Calculated properties

| compound | symmetry | method | remark | enthalpy of mixing ΔH_mix from the Fm-3m end members SrO and SrS [meV/atom] |
|---|---|---|---|---|
| Sr2SO | P4/mmm | GGA-PBEsol | doubtful: the cell and its end members may not have kept one structure | 240.1 |